Calculated properties

AgAlS₂ (space group No. 156), Se on the S site (4-fold site), 5.56% Se doping; r2SCAN0; computed widest DOS gap near the Fermi level E_F 3.792 eV; computed HOMO-LUMO energy gap ΔE_HL 3.792 eV; vs measured: undoped AgAlS2 (chalcopyrite, I-42d): band gap = 3.13 eV
Mg3Zn4S2Se5 (space group R3m), neutral S interstitial, 42-atom cell; mBEEF; computed widest DOS gap near the Fermi level E_F 2.365 eV; computed HOMO-LUMO energy gap ΔE_HL 2.365 eV
Hf₂S₈TiZr (space group No. 156), neutral Hf vacancy (site 1 of 2), cell size N_atoms = 36; GW (G0W0 from r2SCAN); computed widest DOS gap near the Fermi level E_F 1.484 eV; computed HOMO-LUMO energy gap ΔE_HL 1.484 eV
Fr2TlTaO4 (space group Imm2), S substituting for O (5-fold site), 25% S; DD-RSH-CAM; computed widest DOS gap near the Fermi level E_F 5.423 eV; computed HOMO-LUMO energy gap ΔE_HL 5.423 eV